First-principles data

We ran DFT-PBEsol on Ta2Co12AlGa (I4/mmm) (remark: doubtful) and found that its net spin moment is 0.64 Bohr magnetons per atom.
When the (010) Pd3CuGa2 surface (Ibam, orthorhombic) (6.6 Å film) is calculated with DFT-HSE06, the DOS within ~0.2 eV of E_F is 0.234 states/eV per atom.
When a neutral C interstitial in MoPt2SiGe2 (Pmc21) (24-atom cell, from the pure elements) is calculated with SCAN+rVV10 (remark: doubtful: it includes the strain energy of another functional's geometry), the defect formation energy is 2.17 eV.
When Ga5Sb2AsSe3 (Pmm2, orthorhombic) is calculated with DFT-PBEsol, the average volume per atom is 26.5 A^3/atom.
We ran EAM (force field) on the (100) Co4Ni8Cu surface (C2/m, monoclinic) (3.9 Å film) and found that its E_surf is 2.24 J/m².
We ran MACE-MPA-0+D3(BJ) (machine-learned potential) on Hf2ZrPd4As4 (I-42m, tetragonal) and found that its average volume per atom is 17.9 A^3/atom.
When the (110) Mg4NbPd5 surface (P4/mmm, tetragonal) (8.3 Å film) is calculated with DFT-PBEsol, the computed electronic band gap is 0.00 eV.
We ran HISS on the (11-20) surface of CsRbZn2P2 (P-3m1) (4.1 Å film) and found that its computed electronic band gap is 1.99 eV.
We ran DFT-r2SCAN on the (100) ordered HgS0.4Te0.6 surface (I-4m2, tetragonal) (6.7 Å film) (remark: doubtful: the cell's symmetry or starting geometry may have kept it from a lower structure) and found that its E_surf is 0.18 J/m².
We ran DFT-HSE06 on a (10-10)-cut slab of AuPd2InSn2 (about 12 Å thick (on the ordered crystal's own axes), with Cu for the outermost Sn) and found that its DOS within ~0.2 eV of E_F is 0.324 states/eV per atom.
When γ-cesium lead triiodide is calculated with DFT-HSE06, the computed electronic band gap is 3.24 eV.
We ran HISS on a neutral Ge vacancy in Pd6Ge2S (P31m) (27-atom cell) and found that its DOS within ~0.4 eV of E_F is 0.244 states/eV per atom.